When tetragonal ordered Ga0.6Al0.4Bi in I-4m2, no. 119 is calculated with vdW-DF2, the heat of formation is -0.08 eV atom⁻¹.

We ran optB86b-vdW on TiRuAl in P-62m and found that its volume per atom is 15.0 Å³ per atom.

When rhombohedral AlGa3InSb5 in R3m, no. 160 is calculated with PET-OMat-S (machine-learned potential), the c44 is 22.48 GPa, the Voigt-Reuss-Hill Poisson ratio ν_VRH is 0.250, the theoretical Vickers hardness (H_v, empirical model) is 3.757 GPa, the polycrystalline P-wave velocity is 3.831 km/s, the polycrystalline transverse sound velocity is 2.212 km/s and the Θ_D (elastic) is 231.9 K.

We ran vdW-DF-C09 on trigonal Mg2SrH6 in P-31m, no. 162 (remark: doubtful) and found that its directionally averaged hole effective mass (harmonic mean) is 0.860 mₑ.

When LaAg2Al2 in I4/mmm (-0.75% biaxial strain in the (110) plane) is calculated with PBEsol, the min. optical phonon freq. at Γ (imag. as negative) is 53.76 cm^-1.

When rhombohedral LaCaSbTe in R3m, no. 160 is calculated with LDA, the heat of formation is -1.42 eV atom⁻¹.

We ran AM05 on cubic AlMg3 in Fm-3m, no. 225 and found that its volume per atom is 20.7 Å³ per atom.

We ran PBEsol on cubic V4SiS8 in F-43m, no. 216 and found that its heat of formation is -0.99 eV atom⁻¹.

When BaCu3O4 in Cmmm (+1.5% uniaxial strain along [001]) is calculated with CHGNet 0.3.0 (machine-learned potential) (remark: without LO-TO splitting), the maximum zone-center phonon frequency (no LO-TO splitting) is 499 cm^-1.

When orthorhombic ordered W1.5Mo3.5Ta in Immm, no. 71 is calculated with rev-vdW-DF2, the density of states N(E) averaged over approximately E_F ± 0.4 eV is 0.499 states/eV per atom.

When trigonal HgNaRbF6 in P312, no. 149 is calculated with PBEsol, the volume per atom is 19.4 Å³ per atom.

When tetragonal CuPdLa2 in P4/mmm, no. 123 is calculated with PBEsol, the volume per atom is 23.3 Å³ per atom.

When tetragonal ordered Cd0.5Hg0.5S in I-42d, no. 122 is calculated with WC (remark: doubtful: it includes the strain energy of another functional's geometry), the heat of formation is -0.41 eV atom⁻¹.

When tetragonal Mg3BeTe4 in I-42m, no. 121 is calculated with MS-B86bl, the effective mass of electrons is 0.41 mₑ.

When monoclinic MgNi4Sb in C2/m, no. 12 (on the lattice of Ni4ZnSb) is calculated with r²SCAN+rVV10, the density of states N(E) averaged over approximately E_F ± 0.2 eV is 0.600 states/eV per atom.

When monoclinic Ag5Ir2 in C2/m, no. 12 is calculated with HSE06 (remark: without LO-TO splitting), the maximum zone-center phonon frequency (no LO-TO splitting) is 193 cm^-1.